First-principles data

shorted MIM capacitor with a wurtzite GaN(0001) layer and SrNbO3(001) electrodes (NbO2 termination), 8 cation planes thick, cubic perovskite SrNbO3 strained to fit the film, single domain, planes counted from the interface that the polarization points away from
functional: r2SCAN+rVV10
remark: not checked against measurements; an interface reacted
layer-projected DOS at the Fermi energy, cation layer 1: 0.0057 per eV per cation
layer-projected DOS at the Fermi energy, cation layer 2: 0.00033 per eV per cation
layer-projected DOS at the Fermi energy, cation layer 3: 4.6e-05 per eV per cation
layer-projected DOS at the Fermi energy, cation layer 4: 1.2e-05 per eV per cation
layer-projected DOS at the Fermi energy, cation layer 5: 2.9e-05 per eV per cation
layer-projected DOS at the Fermi energy, cation layer 6: 0.00019 per eV per cation

tetragonal (P4mm) BaTiO3(001) sandwiched between short-circuited Pt(001) electrodes, 17-cation-plane film with BaO terminations, biaxial in-plane strain -3%, fcc Pt matched to the film lattice, sharp interfaces, single domain, planes counted along the polarization direction
functional: r2SCAN+rVV10
remark: not checked against measurements
layer-projected DOS at the Fermi energy, cation layer 1: 0.016 per eV per cation
layer-projected DOS at the Fermi energy, cation layer 2: 0.011 per eV per cation
layer-projected DOS at the Fermi energy, cation layer 3: 0.00017 per eV per cation
layer-projected DOS at the Fermi energy, cation layer 4: 0.00066 per eV per cation
layer-projected DOS at the Fermi energy, cation layer 5: 6.4e-06 per eV per cation
layer-projected DOS at the Fermi energy, cation layer 6: 3.7e-05 per eV per cation